Calculated properties

Task: estimate the result of a mean-field microkinetic model on rev-vdW-DF2 (worse than guessing on published processes) for thermal ALD of Ru on Ru(10-11) from Ru(dmbd)(CO)3, then O3, then H2 (doses: 10 Pa for 2 s then 100 Pa for 10 s then 100 Pa for 10 s, with 5 s purges, dmbd: 2,3-dimethylbutadiene) (remark: this model missed its lab check; the precursor already loosens a ligand as it lands; the model has no sink for the precursor's carbon, so any that stays limits growth; saturation is unsure, as dense layers rebuild the surface; self-limited growth).
Answer: net Ru GPC at 100 °C 1.6 atoms/nm², net Ru GPC at 300 °C 2.7 atoms/nm² and net Ru GPC at 400 °C 3.0 atoms/nm²

Q: What does r2SCAN+rVV10 give for the ligand transfer F* + Hacac → acac* + HF, which hands acac to a top Ga atom (originally bonded to 3 N and 3 F) on 3/4-ML F-covered GaN(0001) (ML = one F per top Ga) (1.40 nm² surface cell) (remark: not checked against measurements; the polar slab has an unscreened field)?
A: The ΔE of the deepest bound state found vs. the separated reactants is -3.17 eV.

Task: estimate the HSE06-D3(BJ)//r2SCAN+rVV10 result for the reaction Ti(OiPr)4 → Ti(OiPr)3* + OiPr* (dissociative adsorption) on clean monoclinic ZrO2(-111) (1.33 nm² supercell) (remark: not checked against measurements).
Answer: pre-reaction adsorption energy (negative = energetically favorable) -4.13 eV, reaction energy relative to the separated reactants -4.04 eV and ΔE_rxn relative to the separated reactants, best site found -4.14 eV

Q: What does r2SCAN+rVV10 on r2SCAN geometries give for an extra Co atom in amorphous ZnSnO3 (charge +3, Fermi level at mid-gap, mean over cells' lowest sites) (remark: not checked against measurements; a learned potential made the glass)?
A: The E_sol (ref. bulk Co) is -1.76 eV and the solution energy relative to a free Co atom is -6.65 eV.

Q: What does rev-vdW-DF2 give for Ni(iPr-amd)2 adsorbed on Al/Ni-terminated NiAl(110) precovered with 21.9 Ni per nm² (1.64 nm² cell, iPr-amd: N,N'-diisopropylacetamidinate)?
A: The Bader charge on the adsorbate (net) is -0.39 e and the ΔWF on adsorption is -1.67 eV.

Q: What does HISS give for a N dopant on an O site in hafnia (space group Pca21) (O site surrounded by 4 Hf atoms averaging 2.18 Å away, m_tot(q = +5) = 0 μB, m_tot(q = +4) = 1 μB, q = +5 not in its ground-state configuration) (remark: it has rearranged away from the named sites; one charge is never the lowest (negative U); an unsure charge correction; a lower structure may be missing; the host itself traps this carrier about as well; this method missed its lab check)?
A: The transition level (4+/5+) above E_v is 0.53 eV and the transition level (4+/5+) below E_c is 6.44 eV.

Task: estimate the ωB97M-V/C-PCM//B3LYP-D4 result for the aqueous reaction HOCl + H16OSi10 (SMILES O[Si]12[SiH2][SiH]3[SiH2][SiH]([SiH2][SiH]([SiH2]3)[SiH2]1)[SiH2]2) → HCl + H16O2Si10 (SMILES O[Si]12O[SiH2][SiH]3[SiH2][SiH]([SiH2][SiH]([SiH2]3)[SiH2]1)[SiH2]2) (undissociated molecules at 1 mol/L in pure water, no explicit solvent) (remark: checked against only a few measurements).
Answer: ΔG of reaction (25 °C) -419.6 kJ/mol

Q: What does rev-vdW-DF2 give for the elementary step Ni(CH2CHCH2)2(ads) → Ni(CH2CHCH2)(CH2CCH2)(ads) + H(ads) on N(CH3)2-precovered (2.9 nm⁻²) δ-Ni2Si(100) with Ni termination, indexed in the b < a < c setting (surface cell area 1.05 nm²) (remark: the layer rearranges into a higher form than its reference, and a lower one may exist)?
A: The TS C···H distance (bond cleavage) is 1.52 angstrom, the transition-state imaginary-mode wavenumber with immobile slab atoms, sign dropped is 828 1/cm, the net atomic Bader charges summed over the adsorbate in the transition state is -0.45 e and the E_ZPE(TS) − E_ZPE(IS) is -0.14 eV.

Task: estimate the r²SCAN result for Ru substituting for Sc at the Σ11 (113)[1-10] symmetric tilt grain boundary in L12 Al3Sc (0.9 solute atoms per nm²) (remark: not checked against measurements).
Answer: segregation energy at the most favourable site relative to the corresponding bulk Al3Sc site, negative if bound -1.17 eV

Q: What does r2SCAN + harmonic transition-state theory give for diffusion of interstitial B in Ru2Al3 (space group I4/mmm) (along the fastest axis, parallel to the (001) plane, B2H6 and H2 partial pressures of 1 bar each, dilute-solution approximation, compound formation neglected) (remark: not checked against measurements)?
A: The log10 permeability in atoms/(m·s) at 100 °C is -10.0 and the log10 permeability in atoms/(m·s) at 400 °C is 6.7.

Task: estimate the HSE06 ΔSCF on r2SCAN+rVV10 geometries result for an N atom (in C6H18N3Ti; bonded to 2 C and Ti; one of 2 alike) of the adsorbed product of the step Ti(NMe2)4 → Ti(NMe2)3* + NMe2* on bare InP(110) (coverage 0.68 per nm²) (remark: not checked against measurements; the product may have lower forms).
Answer: shift in nitrogen 1s binding energy from that of nitrogen bonded to 2 C and Ti in gaseous tetrakis(dimethylamino)titanium 0.55 eV

Q: What does rev-vdW-DF2 give for the band of the bend of SiH bonded to two Ge and Si (the lower in wavenumber of 2 such; one mode per cell) at the reacting site after the step BH3(g) → BH2* + H* (at the two atoms of one dimer (bare Si and bare Si)) on clean Si0.5Ge0.5(001)-2×1 (2.5 nm² cell) (remark: not checked against measurements; the product may have lower forms)?
A: The infrared band strength per cell for out-of-plane polarisation is 0.2 km/mol.

Q: What does r2SCAN+rVV10//rev-vdW-DF2 give for the reaction cyclo[C(CC)CHCHCHCH]* → cyclo[C(CC)CCHCHCH]* + H* on Al/Ru-terminated RuAl(110) (remark: the same calculation in rev-vdW-DF2 missed its lab check; the slab's lower magnetic state isn't used)?
A: The activation energy from the adsorbed reactant is 0.46 eV.

Task: estimate the HSE06 ΔSCF on r2SCAN+rVV10 geometries result for a C atom (in C5H7O2; bonded to O and 2 C; one of 2 alike) of reacted acetylacetone (enol) (split into C5H7O2 (on Si) and H (on O)) on amorphous SiO2 after drying, with 1.4 free OH/nm² and exposed, strained Si centers (coverage 0.69 × 10¹⁴ cm⁻²) (remark: not checked against measurements; one small patch, and a learned potential made the glass; the surface is metastable, as it has a lower form; other products may be lower; less sure, as electrons probably drifted into a level that the hole pulls down).
Answer: core-level C 1s binding-energy shift relative to C bonded to O and 2 C in gaseous Hacac, C-O 1.25 Å, C-C 1.43 to 1.50 Å 0.84 eV

Q: What does r²SCAN give for Mn at the Σ9 (221)[1-10] symmetric tilt grain boundary in bcc Mo (substituting on the most compressed Mo site, one solute atom per 0.89 nm²) (remark: this method missed its lab check)?
A: The energy change on moving the solute from a substitutional site in bulk Mo to the segregation site is -0.90 eV.

Task: estimate the PBEsol on HSE06 geometries result for a pair made of a Mg dopant on a Zn site and an Ag dopant on a Zn site in wurtzite zinc(II) oxide (charge +1, spin 1, about C1 symmetry, nucleus: Zn with 4 O at 1.95 to 2.01 Å, 3.41 Å from the atom with the most spin) (remark: the isotropic part lacks core polarization).
Answer: ⁶⁷Zn isotropic hyperfine interaction A_iso -4.29 MHz and ⁶⁷Zn dipolar hyperfine coupling T (A∥ = a_iso + 2T) -0.74 MHz

Task: estimate the r²SCAN result for a C dangling bond (backed by three Si, a C adatom on the hollow site) with added H near the interface of SiO2 on the polar faces of 4H-SiC (model 3) (depth 0.4 Å from interface 1 into amorphous SiO2, 4H-SiC Si face (0001)) (remark: one site in one model; a lower structure may be missing; the same calculation in HSE06 missed its lab check).
Answer: passivation reaction energy referenced to H2 molecules, with the Fermi level at midgap of 4H-SiC (negative = exothermic) -2.33 eV

Q: What does RPBE//rev-vdW-DF2 give for the reaction Co(iPr-amd)2(g) + Si2H6(g) → Co(s) + 2 SiH3N(C(CH3)(NCH(CH3)2))(CH(CH3)2)(g) (iPr-amd: N,N'-diisopropylacetamidinate) (remark: this method missed its lab check, putting depositions too far uphill)?
A: The electronic energy change of the reaction, ΔE is -1.94 eV, the Δ_rG at 200 °C, p_i = 1 bar for every gas is -1.91 eV, the Δ_rG at 300 °C, p_i = 1 bar for every gas is -1.92 eV and the Δ_rG at 400 °C, p_i = 1 bar for every gas is -1.92 eV.

Q: What does CCSD(T)//ωB97X-D3(BJ) give for the gas-phase ligand exchange PtF6 + BCl3 → PtClF5 + BCl2F (remark: not checked against measurements; strong spin-orbit coupling is left out)?
A: The Δ_rH(298 K) is -141.6 kJ/mol.

Task: estimate the rev-vdW-DF2 result for atomic Cl adsorbed on Si-terminated Mo3Si(110) precovered with 5.9 Si per nm² (1.35 nm² cell).
Answer: minimum adsorbate–surface Cl–Si distance 2.12 angstrom

Task: estimate the r2SCAN on HSE06 geometries result for Cr on C's site in C (space group Fd-3m) (charge 0, spin 1, about Td symmetry, nucleus: C with 4 C at 1.52 to 1.55 Å, 3.92 Å from the atom with the most spin, mean of 12 alike).
Answer: local spin population from Voronoi analysis -0.001 electrons

Q: What does r²SCAN give for Sn on Ni's site in Ni2Al3 (space group P-3m1) (rich limits set by the pure elements or spontaneous vacancies, ignoring other compounds) (remark: not checked against measurements)?
A: The Sn impurity formation energy in the Ni-rich limit, referenced to bulk Sn is 3.05 eV and the Sn impurity formation energy in the Al-rich limit, referenced to bulk Sn is 1.45 eV.

Q: What does optB88-vdW on rev-vdW-DF2 geometries give for an ordered monolayer of the alcohol C18H38O (R-OH → RO* + ½ H2, R = octadecyl) on bare Cu(100) surface (molecular coverage 4.51 nm⁻², 2 per periodic cell) (remark: not checked against measurements)?
A: The monolayer formation energy per molecule from the uncoated substrate and the vapor (negative values favorable) is -2.56 eV.

Q: What does rev-vdW-DF2 give for AlCl2 adsorbed on Al-terminated D023-ZrAl3(110)?
A: The minimum adsorbate–surface Al–Zr distance is 2.73 angstrom, the shortest aluminum-aluminum bond from adsorbate to surface is 2.93 angstrom, the minimum adsorbate–surface Cl–Al distance is 2.48 angstrom and the d_max(Al-Cl) within the adsorbate is 2.28 angstrom.

Q: What does r2SCAN + one-dimensional multiphonon theory with HSE06 coupling give for a pair made of the Cr interstitial and substitutional B in diamond cubic silicon (space group Fd-3m) (M_tot = 4 μ_B at q = +1, M_tot = 5 μ_B at q = 0) (remark: one charge would lose its carrier to a band; such values missed their lab check badly, and real capture can be far faster)?
A: The direct multiphonon hole capture cross-section at 300 K, charge state 0 is 7.4e-17 cm².

Task: estimate the HSE06-D3(BJ)//r2SCAN+rVV10 result for the etch step *YF3 + *O + HF(g) + H2O(g) → *YF3-F + *O-H + H2O(g) (HF splitting its H-F bond over YF3 and O, with H2O as the proton's relay) on fluorinated cubic bixbyite Y2O3(111) with F density 9.3 nm⁻² (1.94 nm² surface cell) (remark: not checked against measurements; a better way to the gas may need less; the surface has many forms, and lower ones may exist).
Answer: maximum energy increase from any state to any later state along the reaction path, counting desorption 1.26 eV

Q: What does ωB97X-D3(BJ) give for the TS for the homogeneous vapor-phase exchange of ligands that converts TaI5 and SiH(CH3)3 into TaHI4 and SiI(CH3)3 (on the singlet surface)?
A: The forming Si–I bond length is 2.71 angstrom and the Si–I Mayer bond order (forming bond) is 0.64.

Q: What does r²SCAN give for InN in the P63mc structure containing 8.9×10²⁰ tellurium impurities per cubic centimeter on 2.78% of the nitrogen lattice positions (periodically repeated neutral dopants, lattice constants fixed at the undoped r2SCAN values) (remark: the same calculation in HSE06 missed its lab check)?
A: The spin-orbit correction to the optical effective mass m*_opt in a rigid-band model of the pristine host at equal electron density is 0.0 %.

Task: estimate the rev-vdW-DF2//r2SCAN+rVV10 result for the etch step (*N)2(*NH)Si(OH) + H2O(g) + NH3(g) → (*N)2Si(OH)2···*NH2 + NH3(g) (H2O adding across the Si-N back bond (to *NH), with NH3 as the proton's relay) on β-Si3N4(0001) slab capped with 6.0 NH2/nm² and 6.0 NH/nm² (1.50 nm² surface cell) (remark: not checked against measurements; a better way to the gas may need less).
Answer: desorption energy of the gas-phase product 0.42 eV

Q: What does transition-state theory on rev-vdW-DF2//r2SCAN+rVV10 give for the reaction O-H* + O-Sn(OH)3* → (O)2Sn(OH)2* + H2O (condensation; following O-H* + SnCl4 → O-SnCl3* + HCl and then O-SnCl3* + H2O → O-SnCl2(OH)* + HCl and then O-SnCl2(OH)* + H2O → O-SnCl(OH)2* + HCl and then O-SnCl(OH)2* + H2O → O-Sn(OH)3* + HCl; the grafted Sn is bonded to one O and two OH of the surface) on (0001) surface of α-Al2O3, hydroxylated with 15.3 bridging OH per nm² (1.37 nm² supercell) (remark: not checked against measurements; a higher saddle may lie on the way; the products lie above the transition state)?
A: The decadic logarithm of the unimolecular rate constant in s⁻¹ for barrier crossing at 100 °C is 6.1, the decadic logarithm of the unimolecular rate constant in s⁻¹ for barrier crossing at 200 °C is 7.4, the decadic logarithm of the unimolecular rate constant in s⁻¹ for barrier crossing at 300 °C is 8.2 and the decadic logarithm of the unimolecular rate constant in s⁻¹ for barrier crossing at 400 °C is 8.8.

Q: What does r2SCAN+rVV10 give for a Ti dopant on a Sb site in antimonselite (antimony triselenide) (Wyckoff position 4c, coordinated by 5 Se at an average distance of 2.84 Å) (remark: a lower state may be missing; the spin is unsure; this charge state isn't settled)?
A: The μ_Ti in the PAW sphere at defect charge state q = 0 is 0.87 μB and the μ_Ti in the PAW sphere at defect charge state q = -2 is 0.85 μB.

Task: estimate the rev-vdW-DF2 result for the band of the umbrella of CH3 bonded to C (one mode per cell) at the reacting site before the step O-H* + O-ZnEt* → (O)2Zn* + C2H6 (earlier: ZnEt2 binds at O-H and loses Et as C2H6) on OH-terminated amorphous InGaZnO4 (6.9 OH nm⁻²) (cell area 1.2 nm²) (remark: not checked against measurements; one small patch, and a learned potential made the glass).
Answer: infrared band strength per cell for out-of-plane polarisation 2.6 km/mol